LDA on r²SCAN+rVV10 geometries gives the 180° polarization domain wall on the (010) plane of orthorhombic HfO2 (space group No. 29, Pca2_1) (with the tetragonal pattern kept and the polar layers in register, strained across the polar axis by 0% along a and -1.5% along b) (remark: not checked against measurements) a domain wall energy density of 486.9 mJ/m² and a barrier to translate the whole wall by one step with each O remaining in its original cation tetrahedron of 61.7 mJ/m².